rutile TiO₂, Hᵢ-Hᵢ complex, charge +2, C1 symmetry, atom: the other of the defect's two H, with 1 O and 1 Ti as neighbours by r2SCAN (remark: the perfect host has unstable modes in r2SCAN) → largest eigenvalue of the on-site force-constant matrix (all other atoms held fixed) 43.1 eV/Å², middle eigenvalue of the on-site force-constant matrix with all other atoms held fixed 4.06 eV/Å², lowest eigenvalue of the single-atom Hessian (all other atoms frozen) 1.99 eV/Å², harmonic ZPE(H) − ZPE(D) 92 meV
Si₂N₂O (Cmc2₁, no. 36), Va_O-Al_Si complex, charge +1, C1 symmetry, atom: the defect's Al, with 3 N as neighbours by r2SCAN → largest eigenvalue of the on-site force-constant matrix (all other atoms held fixed) 42.1 eV/Å², middle eigenvalue of the on-site force-constant matrix with all other atoms held fixed 38.3 eV/Å², lowest eigenvalue of the single-atom Hessian (all other atoms frozen) 4.46 eV/Å²
hexagonal GaN, Hᵢ-O_N complex, charge 0, Cs symmetry, atom: the defect's O, with 4 Ga and 1 H as neighbours by r2SCAN → largest eigenvalue of the on-site force-constant matrix (all other atoms held fixed) 17.0 eV/Å², middle eigenvalue of the on-site force-constant matrix with all other atoms held fixed 14.2 eV/Å², lowest eigenvalue of the single-atom Hessian (all other atoms frozen) 5.81 eV/Å²
beta-Si3N4 (P63/m), O on N's site, charge +1, C3h symmetry, atom: the defect's O, with 3 Si as neighbours by r2SCAN → largest eigenvalue of the on-site force-constant matrix (all other atoms held fixed) 21.6 eV/Å², middle eigenvalue of the on-site force-constant matrix with all other atoms held fixed 21.5 eV/Å², lowest eigenvalue of the single-atom Hessian (all other atoms frozen) 10.0 eV/Å²